Computed values

- Ru-Pd-Pt compound RuPdPt14 (space group P4/mmm): r²SCAN 4d-projected local density of states at the Fermi level per eV per ruthenium atom 1.39, 4d-projected local density of states at the Fermi level per eV per palladium atom 1.44, 5d-projected local density of states at the Fermi level per eV per platinum atom 1.49
- Y-Rh-In-Ga compound YRhIn4Ga (space group P4/mmm): r²SCAN 4d-projected local density of states at the Fermi level per eV per yttrium atom 0.43, 4d-projected local density of states at the Fermi level per eV per rhodium atom 0.35, 5s-projected local density of states at the Fermi level per eV per indium atom 0.056, 5p-projected local density of states at the Fermi level per eV per indium atom 0.21, 4s-projected local density of states at the Fermi level per eV per gallium atom 0.057, 4p-projected local density of states at the Fermi level per eV per gallium atom 0.25
- Ag2Se (space group Cmcm): r²SCAN 4d-projected local density of states at the Fermi level per eV per silver atom 0.031, 4p-projected local density of states at the Fermi level per eV per selenium atom 0.21
- Au-Zn-Ga compound Au6Zn6Ga (space group P6/mmm): r²SCAN 5d-projected local density of states at the Fermi level per eV per gold atom 0.062, 3d-projected local density of states at the Fermi level per eV per zinc atom 0.006, 4s-projected local density of states at the Fermi level per eV per gallium atom 0.13, 4p-projected local density of states at the Fermi level per eV per gallium atom 0.42
- Mg-Hf-Zr compound Mg3Hf2Zr2 (space group Cmmm): r²SCAN 5d-projected local density of states at the Fermi level per eV per hafnium atom 0.50, 4d-projected local density of states at the Fermi level per eV per zirconium atom 0.45
- scandium rhodium iridium boride ScRh2IrB (space group P4/mmm): r²SCAN 3d-projected local density of states at the Fermi level per eV per scandium atom 0.037, 4d-projected local density of states at the Fermi level per eV per rhodium atom 1.01, 5d-projected local density of states at the Fermi level per eV per iridium atom 0.81, 2p-projected local density of states at the Fermi level per eV per boron atom 0.019
- Mg-Au-Al compound MgAu4Al2 (space group P63/mmc): r²SCAN 5d-projected local density of states at the Fermi level per eV per gold atom 0.050, 3p-projected local density of states at the Fermi level per eV per aluminum atom 0.21
- ordered CrAs0.5P0.5 (space group Pmmn): r²SCAN 3d-projected local density of states at the Fermi level per eV per chromium atom 0.57, 4s-projected local density of states at the Fermi level per eV per arsenic atom 0.011, 4p-projected local density of states at the Fermi level per eV per arsenic atom 0.15, 3p-projected local density of states at the Fermi level per eV per phosphorus atom 0.14
- yttrium manganese selenide YMn4Se8 (space group R-3m): r²SCAN 4d-projected local density of states at the Fermi level per eV per yttrium atom 0.14, 3d-projected local density of states at the Fermi level per eV per manganese atom 0.31, 4p-projected local density of states at the Fermi level per eV per selenium atom 0.38
- niobium ruthenium boride Nb3RuB7 (space group Cmcm): r²SCAN 4d-projected local density of states at the Fermi level per eV per niobium atom 0.51, 4d-projected local density of states at the Fermi level per eV per ruthenium atom 0.43, 2p-projected local density of states at the Fermi level per eV per boron atom 0.089
- Sr-Ga-Al compound Sr2Ga2Al (space group C2/m): r²SCAN 4d-projected local density of states at the Fermi level per eV per strontium atom 0.43, 4s-projected local density of states at the Fermi level per eV per gallium atom 0.016, 4p-projected local density of states at the Fermi level per eV per gallium atom 0.48, 3p-projected local density of states at the Fermi level per eV per aluminum atom 0.45
- Mg-In-Al compound Mg2In8Al (space group P4/mmm): r²SCAN 5s-projected local density of states at the Fermi level per eV per indium atom 0.14, 5p-projected local density of states at the Fermi level per eV per indium atom 0.31, 3p-projected local density of states at the Fermi level per eV per aluminum atom 0.22